Calculated properties

non-crystalline InGaZnO4 formed by cooling at 270 kelvin per picosecond, O atom (neighbours Zn at 1.93 Å (which has 3 O), Zn at 2.02 Å (4 O), In at 2.10 Å (5 O), In at 2.25 Å (6 O); 2.25 Å from the defect) at an O vacancy (charge +2; the missing O was bonded to 1 In and 3 Zn; nearest metals Zn at 1.9 Å, Zn at 2.1 Å, In at 2.6 Å, Zn at 2.9 Å and Ga at 3.3 Å), 1 eV line broadening, absolute energy scale set by the measured peak of ZnO by r²SCAN with a full core hole (remark: not checked against measurements; a learned potential made the glass; includes a lasting rearrangement of the glass) => cross section at the 1st of 3 maxima in the O K-edge NEXAFS spectrum 1.09 Mb, O K-edge XANES peak height (absolute cross section, 2nd of 3 peaks) 0.83 Mb, σ_abs at the 3rd of 3 O K-edge peaks 0.44 Mb